## C2 Si1 Ti1 in R3m
DFT-PBE results
hole eff. mass (directional harmonic avg.): 1.437 m_0

## Cs1 Na1 S1 in P4/nmm, under 1.5 GPa pressure
DFT-r2SCAN results
hole eff. mass (directional harmonic avg.): 1.270 m_0

## ordered AlP0.5Sb0.5 in P3m1
DFT-PBE results
remark: doubtful: the gap is so narrow that the bands may be inverted
hole eff. mass (directional harmonic avg.): 0.261 m_0

## ordered Ga0.25Al0.75N in P3m1
PW91 results
hole eff. mass (directional harmonic avg.): 0.716 m_0

## Be1 Cd1 S1 Se1 in P3m1
DFT-PBEsol results
hole eff. mass (directional harmonic avg.): 0.449 m_0
polycrystalline shear modulus in the Voigt-Reuss-Hill approximation: 26.76 GPa
E_VRH: 70.67 GPa
elastic constant C11: 93.83 GPa
elastic constant C12: 44.26 GPa

## ordered Ga0.5Al0.5Sb in P-4m2, under biaxial strain of -1.2% in the (001) plane
rSCAN results
hole eff. mass (directional harmonic avg.): 0.129 m_0
E_strain: 2.356 meV per atom
average in-plane stress (σ_xx + σ_yy)/2 (tensile > 0): -1.153 GPa

## GaBP2 in R3m
r2SCAN+rVV10 results
hole eff. mass (directional harmonic avg.): 0.262 m_0

## ordered In0.5Sc0.5N in P3m1
DFT-PBEsol results
remark: doubtful
hole eff. mass (directional harmonic avg.): 0.575 m_0

## KSnP in P63mc
rev-vdW-DF2 results
hole eff. mass (directional harmonic avg.): 0.373 m_0
polycrystalline shear modulus in the Voigt-Reuss-Hill approximation: 18.95 GPa
E_VRH: 46.51 GPa
elastic constant C11: 61.72 GPa
elastic constant C12: 17.03 GPa

## C2 Si1 Zr1 in P3m1, -1.2% uniaxial deformation along [11-20]
PW91 results
hole eff. mass (directional harmonic avg.): 0.324 m_0

## H1 K1 in Fm-3m
rSCAN results
hole eff. mass (directional harmonic avg.): 1.181 m_0

## Al1 B2 N3 in I-4m2, under biaxial strain of +0.8% in the (001) plane
revPBE results
remark: doubtful
hole eff. mass (directional harmonic avg.): 0.792 m_0

## ordered InP0.75Sb0.25 in I-42m
DFT (LDA) results
remark: doubtful: the gap is so narrow that the bands may be inverted
hole eff. mass (directional harmonic avg.): 0.054 m_0

## Hf1 Pt1 Si1 in F-43m, under biaxial strain of +2.4% in the (001) plane
GLLB-SC results
hole eff. mass (directional harmonic avg.): 0.384 m_0

## zinc blende ZnS, under biaxial strain of -0.8% in the (001) plane
DFT-r2SCAN results
hole eff. mass (directional harmonic avg.): 0.400 m_0
E_strain: 0.697 meV per atom
average in-plane stress (σ_xx + σ_yy)/2 (tensile > 0): -0.736 GPa
experimental value: unstrained ZnS (zincblende, F-43m): hole mass = 0.59 m_e (300 K)

## InCl in Cmcm
DFT-PBE results
hole eff. mass (directional harmonic avg.): 0.418 m_0